Computed values

Within GGA-PBE, Ta2CoNi [Pmmm, #47] is found to have a mean density of states in a window of roughly ±0.2 eV centred on E_F of 0.986 states/eV per atom and a mean Fermi speed of 3.977 10⁵ m/s.